DFT results

Q: What does r2SCAN+rVV10 give for the reaction Y* + 3 F* + Si(CH3)3(OCH3)(g) → Y vacancy + YF2(OCH3)(g) + SiF(CH3)3(g) at a top Y atom (originally bonded to 8 F) on YF3 (010) surface (1.66 nm² cell) (remark: this method missed its lab check on which materials etch)?
A: The overall reaction energy per atom removed is 6.58 eV.

Q: What does rev-vdW-DF2//r2SCAN+rVV10 give for the etch reaction 1/2 In2O3(s) + 3 HCl(g) + 2 THF(g) → InCl3(THF)2(g) + 1.5 H2O(g) of bulk In2O3 in Ia-3 (remark: only r2SCAN+rVV10 has a lab check's verdict)?
A: The overall reaction energy per atom removed is -2.03 eV.

Q: What does rev-vdW-DF2//r2SCAN+rVV10 give for the reaction Zr* + 4 HCOOH(g) → Zr vacancy holding 4 H + Zr(HCOO)4(g) at a top Zr atom (originally bonded to 6 O) on bare (-111) surface of monoclinic ZrO2 (1.33 nm² cell) (remark: r2SCAN+rVV10 missed its lab check on which materials etch)?
A: The overall reaction energy per atom removed is -1.39 eV.

Q: What does RPBE//r2SCAN+rVV10 give for the reaction Zn* + 2 F* + pyridine(g) → Zn vacancy + ZnF2(py)(g) (py = pyridine) at a top Zn atom (originally bonded to 4 F and 1 O) on fluorinated wurtzite ZnO(10-10), with 11.9 F per nm² (1.34 nm² cell) (remark: not checked against measurements; the surface is metastable, as it has a lower form)?
A: The overall reaction energy per atom removed is 0.64 eV.

Q: What does HSE06-D3(BJ)//r2SCAN+rVV10 give for the reaction Pb* + 2 F* + 2 Hhfac(g) → Pb vacancy + Pb(hfac)2(g) + 2 HF(g) at a top Pb atom (originally bonded to 7 F) on PbF2 (β polymorph), (111) surface (1.35 nm² cell) (remark: r2SCAN+rVV10 missed its lab check on which materials etch; the vacancy's form may be peculiar to r2SCAN+rVV10)?
A: The overall reaction energy per atom removed is 2.45 eV.

Task: estimate the RPBE//r2SCAN+rVV10 result for the reaction Zr* + 4 F* + 4 SiI4(g) → Zr vacancy + ZrI4(g) + 4 SiFI3(g) at a top Zr atom (originally bonded to 6 F) on ZrF4 (β polymorph), (100) surface (1.54 nm² cell) (remark: r2SCAN+rVV10 missed its lab check on which materials etch).
Answer: overall reaction energy per atom removed 0.12 eV

Task: estimate the ωB97M-V//r2SCAN+rVV10 result for the reaction Al* + 3 F* + HCOOH(g) → Al vacancy + AlF2(HCOO)(g) + HF(g) at a top Al atom (originally bonded to 3 F and 3 O) on fluorinated α-Al2O3(0001) with 10.2 F/nm² (in a rebuilt form of the surface, 1.37 nm² cell) (remark: r2SCAN+rVV10 missed its lab check on which materials etch; the starting site has a lower form; the surface has many rebuilt forms, and lower ones may exist).
Answer: overall reaction energy per atom removed 4.24 eV

Q: What does ωB97M-V//r2SCAN+rVV10 give for the etch reaction BaF2(s) + 2 Hacac(g) → Ba(acac)2(g) + 2 HF(g) of bulk BaF2 in Fm-3m (remark: only r2SCAN+rVV10 has a lab check's verdict)?
A: The overall reaction energy per atom removed is 3.45 eV.

Q: What does HSE06-D3(BJ)//r2SCAN+rVV10 give for the reaction Ga* + 3 CF3COOH(g) → Ga vacancy holding 3 H + Ga(CF3COO)3(g) at a top Ga atom (originally bonded to 3 O) on bare (010) surface of β-Ga2O3 (1.37 nm² cell) (remark: r2SCAN+rVV10 missed its lab check on which materials etch; the surface is metastable, as it has a lower form)?
A: The overall reaction energy per atom removed is -3.07 eV.

Q: What does r2SCAN+rVV10 give for the reaction Ga* + 3 F* + HCl(g) → Ga vacancy + GaF2Cl(g) + HF(g) at a top Ga atom (originally bonded to 6 F) on sixfold-coordinated site on GaF3(01-12) (2.01 nm² cell) (remark: this method missed its lab check on which materials etch)?
A: The overall reaction energy per atom removed is 4.25 eV.

Q: What does rev-vdW-DF2//r2SCAN+rVV10 give for the etch reaction NiCl2(s) + 2 H2O(g) → Ni(OH)2(g) + 2 HCl(g) of solid NiCl2 in R-3m (remark: only r2SCAN+rVV10 has a lab check's verdict)?
A: The overall reaction energy per atom removed is 3.51 eV.

Q: What does HSE06-D3(BJ)//r2SCAN+rVV10 give for the reaction Al* + 3 F* + 2 H(Me2amd)(g) → Al vacancy + AlF(Me2amd)2(g) + 2 HF(g) (Me2amd = N,N'-dimethylacetamidinate) at a top Al atom (originally bonded to 5 F) on amorphous-phase AlF3 (1.39 nm² cell) (remark: r2SCAN+rVV10 missed its lab check on which materials etch; one site of one small amorphous model)?
A: The overall reaction energy per atom removed is 4.00 eV.